Ca3Mg4Y2 (P-3m1), (10-11) surface, film 12.9 angstroms in thickness; HSE06; theoretical bandgap 0.00 eV
AlInGa6Te6Se2 (Cm); r²SCAN+D3(BJ); theoretical bandgap 0.65 eV